Q: What does RPBE on rescaled r2SCAN geometries give for a freestanding 2.22 nm thick membrane with (111) surface orientation, made of Ir (space group Fm-3m, #225) (10 ML, T = 300 K, I ∥ [1-21]) (remark: not checked against measurements)?
A: The width-normalized ballistic conductance is 49.5 G₀/nm, the area-specific ballistic conductance G$_{bal}$/A is 1.71 ×10¹⁵ S/m², the ratio of ballistic conductance per cross-sectional area to that of the bulk is 0.866 and the bulk-normalized conductivity (CRTA, same τ as bulk) is 0.727.